Computed values

* amorphous InGaZnO4 (cooled at 3 K/ps), Zn atom (bonded to 5 O; 3.77 Å from the defect) at an O vacancy holding one H (charge -1; as H on metal; the missing O was bonded to 3 In; nearest metals In at 1.6 Å, In at 2.1 Å, In at 2.2 Å, Ga at 2.9 Å and Ga at 3.5 Å): LAK on r2SCAN geometries (remark: such values missed their lab check; a learned potential made the glass; metals trap two of the electrons, and in HSE06 such forms are almost never as stable as charge +1) zinc-67 quadrupolar coupling C_Q 21.7 MHz
* densified amorphous SiO2 network, one H2 molecule, diffusion bottleneck of a single cell, in an Si8O8 ring, centered 1.92 Å from the closest atom of the guest-free glass, closest contact d(H–O) = 2.18 Å: transition-state theory on r2SCAN+rVV10 (remark: not checked against measurements; the glass is a bond-switching model; uncertain by an order of magnitude or more; a real film may be far more permeable) log10 of that cell's dilute-gas permeability in mol/(m s Pa) at 25 °C -25.7, log10 of that cell's dilute-gas permeability in mol/(m s Pa) at 200 °C -21.0, log10 of that cell's dilute-gas permeability in mol/(m s Pa) at 400 °C -18.7, log10 of that cell's dilute-gas permeability in mol/(m s Pa) at 900 °C -16.2
* smooth, adsorbate-free (310)-oriented BCC Mo surface, smallest surface unit cell: r2SCAN + Boltzmann transport (remark: this method missed its lab check) diffuse scattering fraction 1 - p (0 for specular scattering) 0.568, direction-averaged (ρ − ρ_bulk)·d per surface of a thick film 7.03 μΩ cm nm, one surface's contribution to (ρ − ρ0)d in a thick film with current along [001] 7.58 μΩ cm nm, one surface's contribution to (ρ − ρ0)d in a thick film with current along [1-30] 6.48 μΩ cm nm, 1 - p, unrelaxed (0 for a specular surface) 0.586, thickness-normalised excess resistivity Δρ·d for one surface of a thick film, 100% diffuse scattering 12.38 μΩ cm nm
* CH2CHCH2O(ads) → CH2CHCH2(ads) + O(ads) on the Ru(0001) surface: r2SCAN+rVV10//rev-vdW-DF2 (remark: not checked against measurements) energy of reaction with all species adsorbed separately -1.09 eV
* otherwise hydrogen-saturated 2×1 silicon (001) surface, band of the antisymmetric As-H stretch of AsH2 bonded to Ge (one mode per cell) at the reacting site after the step AsH3(g) → AsH2* + H* (at the two atoms of one dimer (bare Ge and bare Ge)), lateral cell size 2.4 nm²: DFT-PBEsol (remark: not checked against measurements; the product may have lower forms; rough, from few k-points) total in-plane IR intensity per cell (both components added) 47 km/mol